DFT-r2SCAN run on CaNiOs₂O₈ (Cmmm, orthorhombic), 189Os Mössbauer resonance finished: quadrupole coupling (Os) = 12.67 mm/s, field gradient Vzz (Os) = 17.8 ×10²¹ V/m², field gradient's asymmetry (Os) = 0.12
DFT-r2SCAN run on BaCrOsO₆ (P312, trigonal), 189Os Mössbauer resonance finished: quadrupole coupling (Os) = -16.19 mm/s, field gradient Vzz (Os) = -22.7 ×10²¹ V/m², field gradient's asymmetry (Os) = 0.00